Compound & Space group & Case & Theory & Result \\
\hline
eta2-AlCu & No. 12 & indium at the copper position (InCu) (site 3 of 3), 1/15 substitution & r²SCAN & energy of substitution 2.21 eV \\
intermetallic NbIr8 & No. 139 & (100) facet, 8.2 Å thick layer & DFT-LDA & density of electronic states g(E) within roughly 0.2 eV on either side of the Fermi level 1.179 states/eV per atom \\